First-principles data

PBEsol on rescaled r²SCAN geometries predicts that Cl trapped at a vacancy of Ru in Al3Ru2 (space group I4/mmm, No. 139) (Cl with 4 Ru and 5 Al neighbors, one Al leaving its site to form the antisite Al_Ru) (remark: not checked against measurements) has a binding energy E_b between the vacancy and the Cl interstitial (zero-point vibrations omitted, positive if binding is favourable) of 3.07 eV and an energy released when the vacancy captures an interstitial Cl atom (positive if exothermic, with r²SCAN zero-point correction) of 3.09 eV.

r²SCAN+rVV10 on rescaled r²SCAN geometries gives Cl trapped at a vacancy in Cu (space group Fm-3m, No. 225) (chlorine with 12 Cu in its first coordination shell) (remark: not checked against measurements; the small cell strains the interstitial, raising its energy) a binding energy E_b between the vacancy and the Cl interstitial (zero-point vibrations omitted, positive if binding is favourable) of 3.79 eV and an energy released when the vacancy captures an interstitial Cl atom (positive if exothermic, with r²SCAN zero-point correction) of 3.83 eV.

PBEsol on rescaled r²SCAN geometries gives Cl trapped at a vacancy of Al in AlSc (space group Pm-3m, No. 221) (Cl coordinated by 1 Al and 4 Sc) (remark: not checked against measurements) a binding energy E_b between the vacancy and the Cl interstitial (zero-point vibrations omitted, positive if binding is favourable) of 2.08 eV and an energy released when the vacancy captures an interstitial Cl atom (positive if exothermic, with r²SCAN zero-point correction) of 2.09 eV.

PBEsol on rescaled r²SCAN geometries gives Cl trapped at a vacancy of Ta in NTa2 (space group P-31m, No. 162) (Cl coordinated by 5 Ta and 4 N) (remark: not checked against measurements; the lowest interstitial has a host atom off its site, which may take a high barrier to reach) a binding energy E_b between the vacancy and the Cl interstitial (zero-point vibrations omitted, positive if binding is favourable) of 4.53 eV and an energy released when the vacancy captures an interstitial Cl atom (positive if exothermic, with r²SCAN zero-point correction) of 4.55 eV.

RPBE on rescaled r²SCAN geometries predicts that Cl trapped at a vacancy of Al in AlNi3 (space group Pm-3m, No. 221) (chlorine with 12 Ni in its first coordination shell) (remark: not checked against measurements; run without spin, though r2SCAN would give the crystal moments; the small cell strains the interstitial, raising its energy) has a binding energy E_b between the vacancy and the Cl interstitial (zero-point vibrations omitted, positive if binding is favourable) of 3.45 eV and an energy released when the vacancy captures an interstitial Cl atom (positive if exothermic, with r²SCAN zero-point correction) of 3.49 eV.

DFT (r2SCAN) predicts that Cl trapped at a vacancy of Os in AlOs (space group Pm-3m, No. 221) (Cl coordinated by 8 Al and 5 Os) (remark: not checked against measurements) has a binding energy E_b between the vacancy and the Cl interstitial (zero-point vibrations omitted, positive if binding is favourable) of 4.47 eV and an E_b of interstitial Cl to the vacancy (with ZPE, E_b > 0 for attraction) of 4.51 eV.